Simulation summary

Compound; Symmetry; Functional; Calculated band gap [eV]
Sc6GaS4; Cmcm; DFT-HSE06; 0.00
Ca2PdGa; No. 11; DFT-r2SCAN; 0.00